| Compound | Case | Theory | Remark | Isotropic ¹¹B hyperfine coupling a [MHz] | Axial ¹¹B hyperfine coupling b (A∥ = a + 2b) [MHz] |
|---|---|---|---|---|---|
| c-BN | H–C defect pair (Hᵢ–C_{B}), charge +1, spin 1/2, about C3v symmetry, nucleus: B with 4 N at 1.54 to 1.62 Å, 2.58 Å from the atom with the most spin, mean of 6 alike | DFT-HSE06 | in a test radical the isotropic part was over 25% off the all-electron value | 3.50 | 1.16 |